Crystal, Symmetry, System, Theory, Remark, Workfunction [eV], experimental value
dinickel silicide (Ni2Si), Pnma, "(010) slab, axes: 5.0 × 3.7 × 7.0 Å", optB88-vdW//rev-vdW-DF2, not checked against measurements, 5.15, Ni2Si (Pnma): work function 4.94 eV